Computed values

At the HSE06 ΔSCF level, an O atom (bonded to 1 Si at 1.59 Å and 1 Hf at 1.97 Å with an angle of 129°; 3.0 Å from the defect's centre; 0.3 Å into the amorphous SiO2 from the SiO2/HfO2 interface nearest the channel's upper face) at an O vacancy (charge 0; 0.9 Å into the amorphous HfO2 from the SiO2/HfO2 interface nearest the channel's upper face) in a stack of HfO$_2$/SiO$_2$/Si(110) (remark: atoms' shifts narrowly missed their lab check; one small model of the interface) shows an O 1s CLS vs. the same atom with the defect absent of -0.04 eV.

At the DD-PBE0 on HSE06 geometries level, the Sn–Mg complex ($\mathrm{Sn_{Hf}}$–$\mathrm{Mg_{Hf}}$) in monoclinic HfO$_2$ (charge -1, spin 1/2, about C1 symmetry, nucleus: Sn with 7 O at 2.04 to 2.36 Å, part of the defect, 2.21 Å from the atom with the most spin) (remark: this charge is never the stable one; the isotropic part lacks core polarization) shows a ¹¹⁹Sn isotropic hyperfine parameter of 118 MHz and an anisotropic ¹¹⁹Sn hyperfine coupling constant b (A∥ = a + 2b) of 4.51 MHz.

At the PBEsol on r2SCAN geometries level, the recoil ejection of H from the surface of Si(111), with one H on each top Si atom, then modified (added H: 5.2 per nm²) (kick along the outward normal to the H atom, which has 1 H-Si bond to the surface and is outermost, 1.15 nm² cell at 0 K) (remark: the same calculation in r2SCAN missed its lab check on differences between elements' cohesive energies) shows an unrelaxed binding energy of H (cost of removal as a neutral atom, all atoms fixed) of 3.85 eV.

According to rev-vdW-DF2, the reaction C2* → 2 C* on Al/Co-terminated CoAl(110) precovered with 6.6 AlCl per nm² (0.91 nm² cell) (remark: not checked against measurements) has an energy change of the surface reaction, each species adsorbed on its own of -0.11 eV.

According to HSE06 on r2SCAN+rVV10 geometries, polar orthorhombic (Pca21) Hf0.5Zr0.5O2 with uncompensated vacancies on 3.12% of the O sites ((111) film at +2% biaxial strain, one quasi-random Hf16Zr16O62 cell, uniform polarization reversal through the tetragonal structure) (remark: not checked against measurements; the tetragonal structure is distorted) has a switching barrier E$_b$ of 52.0 meV per formula unit.

According to rev-vdW-DF2, the elementary step CH$_2$CN* → CH$_2$* + CN* on HfN(100) with mixed Hf/N termination (remark: this method missed its lab check) has an activation energy from the adsorbed reactant of 1.57 eV.

At the PBEsol on HSE06 geometries level, the Cu–C complex ($\mathrm{Cu_{i}}$–$\mathrm{C_{O}}$) in α-Al$_2$O$_3$ (charge +1, spin 1, about C1 symmetry, nucleus: Al with 5 O at 1.83 to 2.03 Å and 1 C at 2.11 Å, 2.11 Å from the atom with the most spin) shows a quadrupole coupling constant C$_Q$(²⁷Al) of -4.37 MHz and a site spin magnetisation (Voronoi-cell integration) of 0.057 electrons.

According to HSE06 at r2SCAN's lattice, the F–B complex ($\mathrm{F_{O}}$–$\mathrm{B_{Be}}$) in alpha-BeO (charge 0, C1 symmetry, local vibrational mode: the only one) (remark: its lab check passed, but had no case like this; may lie within the host's longitudinal optical band) has an ω$_{harm}$ of 1116 cm^-1.

At the rev-vdW-DF2 level, Al(N(CH3)2)2(acac) adsorbed on Al/Cu-terminated η2-CuAl(001) (axes b < c < a) (acac: acetylacetonate) shows a largest C-O bond length inside the adsorbate of 1.49 Å, a largest Al-N bond length inside the adsorbate of 2.06 Å and a largest C-N bond length inside the adsorbate of 1.49 Å.

According to LAK on r2SCAN+rVV10 geometries, γ-InSe:As (R3m) with 6.25% of Se replaced by As (1.1 × 10^21 cm^-3) (layered bulk, q = 0 dopants in a periodic supercell, site adjacent to 3 In on the −z side of its layer, cell fixed at the host r2SCAN+rVV10 lattice, dopant site 3m, spin-orbit coupling not included) (remark: the same calculation in HSE06 missed its lab check; another form is close in energy, and other methods may prefer it) has a calculated hole-induced band gap change in the pristine host (jellium model, equal carrier density) of 0.022 eV, a blue shift of the absorption edge of the undoped host at the same hole concentration in jellium of 0.899 eV, an optical mass m$_{opt}$ with the acceptors replaced by host atoms and jellium at the same hole count of 0.680 m0 and an unscreened free-carrier plasma energy of the dopant-free host under p-type jellium doping to the same carrier concentration of 1.47 eV.

According to HISS, interstitial O atom in the vicinity of the a-HfO$_2$/a-InGaZnO$_4$ interface (5.5 Å from interface 2 in a-HfO$_2$, coordinated by 2 Hf and 1 O in the +2 charge state and by 3 Hf in the -2 charge state) (remark: one site in one model; a metastable level in HSE06; the defect moves or rebonds away from this site; its depth differs with its charge; the same calculation in HSE06 missed its lab check) has a +2/+1 trap level above the valence band edge of amorphous InGaZnO$_4$ of 2.01 eV, a +1/0 trap level above the valence band edge of amorphous InGaZnO$_4$ of 1.61 eV and a 0/-1 trap level above the valence band edge of amorphous InGaZnO$_4$ of 2.79 eV.

According to r2SCAN+rVV10, the ligand transfer F* + GaCl3 → Cl* + GaFCl2, which hands Cl to a top Zr atom (originally bonded to 6 F) on ($\bar{1}$11) surface of β-ZrF$_4$ (1.80 nm² slab cell) has a zero-point correction to the activation barrier from the adsorbed state of 0.00 eV, a ZPVE correction to the saddle-point energy relative to isolated reactants of 0.04 eV, a ZPE correction to E$_{ads}$ before reaction of 0.03 eV and a ZPE correction to the reaction energy (separated reactants → separated products) of 0.00 eV.

At the LAK on r2SCAN geometries level, an In atom (bonded to 5 O at 2.06 to 2.26 Å) in amorphous In-Zn mixed oxide with a molar In-to-Zn ratio of 1:1 (defect-free quenched configuration #6) (remark: such values missed their lab check, which had only other elements; a learned potential made the glass) shows a ¹¹⁵In NMR quadrupolar coupling parameter C_Q of 328 MHz.

At the PBEsol ΔSCF on HSE06 geometries level, an O atom (bonded to 2 Hf at 2.07 to 2.39 Å and 2 Zr at 2.21 to 2.26 Å; 2.3 Å from the defect's centre; 5.4 Å into the orthorhombic Hf0.5Zr0.5O2 from the interface) at an O vacancy (charge +2; 4.5 Å into the orthorhombic Hf0.5Zr0.5O2 from the interface) in a stack of orthorhombic Hf0.5Zr0.5O2(100) on amorphous SiO2 (remark: atoms' shifts narrowly missed their lab check; one small model of the interface; the alloy is an ordered stand-in) shows an O 1s CLS vs. the same atom with the defect absent of 0.40 eV, an O 1s binding-energy shift excluding final-state screening, vs. the same atom with no defect of 0.50 eV and a core-hole screening contribution to the O 1s shift with respect to the same atom in the absence of the defect of -0.10 eV.

According to ωB97M-V//r2SCAN+rVV10, the ligand transfer F* + SiBr4 → Br* + SiFBr3, which hands Br to a top Hf atom (originally bonded to 6 F) on HfF$_4$(100) slab (1.52 nm² slab cell) (remark: not checked against measurements; the product has a lower form) has an energy change from the most tightly bound state found to the separated products of 1.00 eV.

According to ωB97M-V//r2SCAN+rVV10, the reaction SiH2Cl2(g) → SiH2Cl* + Cl* (dissociative adsorption; SiH2Cl goes to the Ga atom and Cl to the N atom) at two top atoms that face each other across a trough (bare Ga and bare N) on clean GaN(10-10) (1.32 nm² cell) (remark: r2SCAN+rVV10 missed its lab check on barriers; a lower path may exist) has an activation barrier relative to the adsorbed state of 3.21 eV, an E$_{TS}$ relative to separated reactants of 2.41 eV, an E$_a$,rev of 1.38 eV and an overall energy barrier (largest rise from any state to a later one) of 3.21 eV.

At the r2SCAN molecular dynamics level, the S PKA in MoS$_2$ (2H stacking, PKA with 3 bonded Mo, 150-atom cell, 0 K, lattice from r2SCAN+rVV10, launched along [-1 0.24 0.76 0.03] (38° from a bonded neighbour), path 0.9 Å from the S atom 3.0 Å in front, one trajectory with 18.8 eV recoil energy) shows a PKA kinetic energy at t = 4.27 fs of 17.34 eV, a PKA kinetic energy at t = 5.37 fs of 16.43 eV, a PKA kinetic energy at t = 7.67 fs of 13.99 eV, a PKA kinetic energy at t = 11.56 fs of 10.02 eV, a PKA kinetic energy at t = 17.62 fs of 8.53 eV and a PKA kinetic energy at t = 27.36 fs of 7.23 eV.

At the LAK on r2SCAN geometries level, an In atom (bonded to 4 O at 2.04 to 2.17 Å) in amorphous phase of In-Ga-Zn-O with 2:3:1 cation stoichiometry (defect-free quenched configuration #3) (remark: such values missed their lab check, which had only other elements; a learned potential made the glass) shows a ¹¹⁵In NMR quadrupolar coupling parameter C_Q of -350 MHz.

At the r2SCAN ΔSCF on r2SCAN+rVV10 geometries level, an O atom (in C2F3O2; bonded to C; accepting an H bond from O) of reacted CF3COOH (split into C2F3O2 (on Cu) and H (on O)) on bare Cu2O(111) (coverage 0.81 per nm²) (remark: not checked against measurements; another termination may be more stable; the surface is metastable, as it has a lower form; includes a rearrangement of the slab; other products may be lower) shows an O 1s binding-energy shift excluding final-state relaxation, relative to O bound to C in gaseous CF$_3$COOH of -0.28 eV.

According to r²SCAN, a Ga atom (bonded to 4 O; 3.99 Å from the defect) at interstitial H (charge -1; as H on metal; nearest metals Zn at 1.7 Å, Ga at 1.9 Å, Ga at 2.8 Å, In at 2.8 Å and Zn at 2.9 Å) in amorphous In-Ga-Zn oxide (In:Ga:Zn = 1:3:6) (remark: not checked against measurements; a learned potential made the glass; usually not the lowest form at this charge; without the cell's charged background, about 0.2 eV higher per unit of positive charge; with the core hole its sign may differ) has an initial-state Ga 1s core-level shift (CLS) from the mean Ga binding energy in the defect-free film of -0.01 eV and a ΔE$_B$(Ga 1s, initial state) with respect to the same site in the defect-free cell of 0.05 eV.

According to r²SCAN, Co on the Ti site at the (101) twin boundary in C54 TiSi$_2$ (substituting on the most compressed Ti site, one solute atom per 0.80 nm², with a the shortest axis and c the longest) (remark: not checked against measurements) has a segregation energy from substitutional solution in the TiSi$_2$ bulk (negative when the solute is bound) of -0.12 eV.

According to harmonic transition-state theory on optB88-vdW//rev-vdW-DF2, the decomposition of SiH$_2$Br* to SiHBr* and H* on the Sc/Si-terminated (010) surface of ScSi indexed with c < a < b (remark: the same calculation in rev-vdW-DF2 missed its lab check on barriers; the saddle has no imaginary mode on a rigid slab; a lower minimum than the products' lies just after the saddle) has a log10 of the reverse rate constant in s⁻¹ at 300 °C, per site at unit coverages of 13.1.

According to RPBE//rev-vdW-DF2, HI adsorbed on Rh(111) precovered with 1.9 acac per nm² (1.57 nm² cell, acac: acetylacetonate) (remark: the same calculation in rev-vdW-DF2 missed its lab check on clean surfaces; an adsorbed state may be short-lived; the clean surface's cell may differ in width) has a change in adsorption energy relative to the clean surface (positive = weaker binding) of 0.30 eV.

According to HISS, a tungsten vacancy close to the a-HfO$_2$/ML-WSe$_2$ interface (3.2 Å inside the 1L-WSe$_2$ from interface 2, site with 6 bonds to Se) (remark: one site in one model; the carrier is trapped on other atoms nearby; a broken-symmetry spin state; the same calculation in HSE06 missed its lab check) has a U_eff = E(q+1) + E(q−1) − 2E(q) at q = -1 of 0.52 eV.

At the r2SCAN+rVV10 level, the band of the O-C stretch of CH bonded to two C and O (mixed with the C-C stretch of CH3 bonded to C; one mode per cell) at the reacting site after the step O-AlMe(OiPr)* + H2O → O-Al(OH)(OiPr)* + CH4 (earlier: AlMe2(OiPr) monomer binds at O-H and loses Me as CH4) on amorphous InGaZnO$_4$ surface carrying 6.9 × 10¹⁴ OH/cm² (1.2 nm² per periodic cell) (remark: not checked against measurements; one small patch, and a learned potential made the glass; the product may have lower forms) shows an out-of-plane IR intensity per cell of 26 km/mol.

According to harmonic transition-state theory on optB88-vdW//rev-vdW-DF2, the reaction CF3CHO* → CF3CO* + H* on Ir(111) precovered with 3.9 N per nm² (1.03 nm² cell) (remark: the same calculation in rev-vdW-DF2 missed its lab check on clean surfaces' barriers; any barrier to entering the layer is left out) has a log10 of the probability of reaction per impinging gas molecule at 300 °C, provided the layer does not block it of -0.4.

At the r2SCAN+rVV10 level, the reaction O-H* + GeH4 → O-GeH3* + H2 (first ligand exchange) on (101)-oriented alpha-cristobalite SiO$_2$ with a silanol number of 4.9 OH/nm2 (all single silanols) (A$_{cell}$ = 1.63 nm²) shows a zero-point energy correction to the activation barrier from the adsorbed state of -0.12 eV, a change in zero-point energy from the separated reactants to the transition state of -0.08 eV, a change in zero-point energy upon adsorption, before any reaction of 0.03 eV and a ZPE correction to the reaction energy from separated reactants to separated products of -0.16 eV.

According to r²SCAN, an O atom (bonded to 2 In and 1 Zn; 3.21 Å from the defect) at an O vacancy (charge +2; the missing O was bonded to 2 In and 1 Zn; nearest metals In at 2.4 Å, Zn at 2.6 Å, In at 2.8 Å, In at 3.0 Å and In at 3.1 Å) in amorphous In-Zn oxide (In:Zn = 2:1) (remark: not checked against measurements; a learned potential made the glass; without the cell's charged background, about 0.2 eV higher per unit of positive charge; with the core hole its sign may differ) has an initial-state O 1s core-level shift (CLS) from the mean O binding energy in the defect-free film of 0.08 eV and a ΔE$_B$(O 1s, initial state) with respect to the same site in the defect-free cell of 0.16 eV.

According to harmonic transition-state theory on RPBE//rev-vdW-DF2, the reaction Si3H8* → SiH3SiH2SiH2* + H* on Ni/Si-terminated NiSi(111) precovered with 2.6 PF3 per nm² (1.16 nm² cell) (remark: an adsorbed state may be short-lived; the reactant is unbound in this method, so this means little) has a log10 of the forward rate constant in s⁻¹ at 200 °C of 8.0, a log10 of the forward rate constant in s⁻¹ at 300 °C of 8.8 and a log10 of the forward rate constant in s⁻¹ at 400 °C of 9.4.

At the ωB97M-V//ωB97X-D3(BJ) level, gaseous LaH(NMe2)2 (name: bis(dimethylamido)hydridolanthanum) (remark: not checked against measurements) shows a first vertical ionization energy of 7.61 eV, an adiabatic ionisation energy of 6.89 eV, an electron affinity (vertical) of 0.17 eV, an adiabatic electron affinity EA_ad of 0.29 eV and a VDE of the anion of 0.43 eV.

According to transition-state theory on PBEsol, a single Co adatom on the Co/Cu(111) surface alloy with 25% Co in the top layer (remark: not checked against measurements; the added element's arrangement is assumed) has a hopping rate per path in the easiest direction at 25 °C of 0.043 s⁻¹, a hopping rate per path in the easiest direction at 100 °C of 24 s⁻¹, a hopping rate per path in the easiest direction at 250 °C of 33000 s⁻¹ and a hopping rate per path in the easiest direction at 400 °C of 1.8e+06 s⁻¹.

According to G₀W₀@r2SCAN + r2SCAN relaxation energies, Pt substituting for La in hexagonal La$_2$O$_3$ [P$\bar{3}$m1, trigonal] (remark: spin-orbit coupling matters here, and is left out; less sure for a partly filled d or f shell; r2SCAN misplaces the host's 4f levels; the host's gap may be too narrow; not converged with the cell's size; not checked against measurements) has an ε(2+/+) − E$_v$ of 0.81 eV, an ε(+/−) − E$_v$ of 1.79 eV and an ε(−/3−) − E$_v$ of 3.47 eV.